Computed values

With LDA (VWN), we obtain for Cu<sub>10</sub>SnGe [No. 12] a DOS within ~0.4 eV of E<sub>F</sub> of 0.289 states/eV per atom.
Calculations on Ga2BiSbSe8 [Cmmm] with TASK yield a DOS within ~0.4 eV of E<sub>F</sub> of 0.608 states/eV per atom.
With DFT (LDA), we obtain for PtCd<sub>2</sub> [No. 225] (remark: doubtful) a DOS within ~0.4 eV of E<sub>F</sub> of 0.332 states/eV per atom.
With DFT-HSE06, we obtain for In<sub>2</sub>Ga<sub>4</sub>N<sub>4</sub>SbAs [No. 5] a DOS within ~0.4 eV of E<sub>F</sub> of 0.144 states/eV per atom.
Calculations on IrNi<sub>2</sub>InC [No. 123] with DFT-HSE06 yield a DOS within ~0.4 eV of E<sub>F</sub> of 0.301 states/eV per atom and an ω<sub>max</sub>(Γ) of the simulation cell of 876.8 1/cm.
Calculations on CaAg<sub>2</sub>In [No. 139] with DFT-r2SCAN yield a DOS within ~0.4 eV of E<sub>F</sub> of 0.397 states/eV per atom.
With DFT (LDA), we obtain for YOs<sub>2</sub>Si<sub>2</sub> [No. 139] a DOS within ~0.4 eV of E<sub>F</sub> of 0.551 states/eV per atom.
Calculations on Ni<sub>6</sub>Ga<sub>4</sub>MgAl [No. 139] with DFT-r2SCAN yield a DOS within ~0.4 eV of E<sub>F</sub> of 0.501 states/eV per atom.
Calculations on Mg<sub>2</sub>TaO<sub>3</sub> [No. 12] with MGGAC yield a DOS within ~0.4 eV of E<sub>F</sub> of 0.295 states/eV per atom.
Calculations on Hf<sub>2</sub>TiSe<sub>6</sub> [No. 12] with rVV10 yield a DOS within ~0.4 eV of E<sub>F</sub> of 0.249 states/eV per atom and an ω<sub>max</sub>(Γ) of the simulation cell of 242.9 1/cm.
With WC, we obtain for MnCu [P4/mmm] (on the lattice of MnPd) a DOS within ~0.4 eV of E<sub>F</sub> of 0.653 states/eV per atom and a maximum spin magnetic moment on a single atom of 3.672 μ_B.
With DFT (LDA), we obtain for TaNb<sub>2</sub>Mo<sub>2</sub>Rh [No. 107] (under an applied pressure of 16 GPa) a DOS within ~0.4 eV of E<sub>F</sub> of 0.663 states/eV per atom.